At the DD-RSH-CAM level, tetragonal LiNaSO4 (I-4, #82) shows a calculated band gap of 11.2 eV.

According to PET-OMat-S (machine-learned potential), hexagonal CoSnO2 (P63/mmc, #194) (at the lattice parameters of CrSnO2) has a lowest Γ-point phonon frequency excluding acoustic modes (imaginary reported as negative) of 23.56 cm^-1.

At the hybrid DFT (HSE06) level, tetragonal Pt4Si (I4/m, #87) (remark: without LO-TO splitting) shows a highest optical phonon frequency at Γ of 358 cm^-1.

According to DFT (r2SCAN), rhombohedral InBPSb (R3m, #160) has a formation enthalpy of 0.2 eV atom⁻¹.